DFT results

- Cs2TlGaF6 (#225): hybrid DFT (HSE06) total magnetic moment per atom 0.00 Bohr magnetons per atom
- sodium pyrosilicate (#148): DFT-PBEsol total magnetic moment per atom 0.00 Bohr magnetons per atom
- K2Pt2In (#127): DFT (r2SCAN) total magnetic moment per atom 0.00 Bohr magnetons per atom
- (SeO2)(Cl2)2 (#43): r2SCAN+D4 total magnetic moment per atom 0.00 Bohr magnetons per atom
- YCuTe2 (#10): DFT (r2SCAN) total magnetic moment per atom 0.00 Bohr magnetons per atom
- lanthanum oxytelluride (#139): r2SCAN+rVV10 total magnetic moment per atom 0.00 Bohr magnetons per atom
- NaCu5S3 (#182): DFT (r2SCAN) total magnetic moment per atom 0.00 Bohr magnetons per atom
- zirconium fluoride (#229): DFT-PBE total magnetic moment per atom 0.00 Bohr magnetons per atom
- Tl2PtCl6 (Fm-3m): DFT (r2SCAN) total magnetic moment per atom 0.00 Bohr magnetons per atom
- CrSeS (#12): DFT (r2SCAN) total magnetic moment per atom 0.00 Bohr magnetons per atom
- UAl3 (Pm-3m): DFT-PBE total magnetic moment per atom 0.00 Bohr magnetons per atom
- Sr4Ag2C6Se5 (#150): r2SCAN+rVV10 total magnetic moment per atom 0.00 Bohr magnetons per atom
- Ta4MnB5 (#63): DFT (r2SCAN) (remark: the magnetic order is undecided) total magnetic moment per atom 0.23 Bohr magnetons per atom
- GdU2O5F (#164): DFT (r2SCAN) total magnetic moment per atom 0.00 Bohr magnetons per atom
- TlPb3PrTe5 (#160): DFT (r2SCAN) (remark: 4f moments left out) total magnetic moment per atom 0.00 Bohr magnetons per atom
- EuCo2Si2 (I4/mmm): DFT (r2SCAN) total magnetic moment per atom 1.38 Bohr magnetons per atom